Computed values

PET-OMAD-S (machine-learned potential) predicts that Hg4AuAg3Te4I4 (space group Pm, monoclinic) (remark: doubtful: the cell and its end members may not have kept one structure) has a ΔE_mix vs. Pmma AgHgTeI and Pmma AuHgTeI of -0.182 meV atom⁻¹.